{"compound": "Ti2Zn5Si", "space_group": "Pbam, orthorhombic", "method": "MACE-MPA-0 (machine-learned potential)", "frequency of the lowest Γ-point optical mode (negative values denote imaginary frequencies) [cm^-1]": 70.35}
{"compound": "CaY2Se4", "space_group": "Imma, orthorhombic", "system": "(110) face, 14.5 Å thick layer", "method": "WC", "conduction band minimum below the vacuum level [eV]": 3.77}
{"compound": "RhCu", "space_group": "P4/nmm, tetragonal", "system": "neutral vacant Cu site, Rh-rich limit, 32-atom supercell", "method": "MACE-MPA-0 (machine-learned potential)", "formation enthalpy [eV]": 1.35}
{"compound": "Co2PtNi2", "space_group": "R-3m, rhombohedral", "system": "(10-11) face, 4.4 Å thick layer", "method": "DFT-LDA", "average DOS within approximately ±0.2 eV of the Fermi level [states/eV per atom]": 1.624, "spin polarization around the Fermi energy [%]": -73.80, "highest spin moment of any atom [μ_B]": 1.919}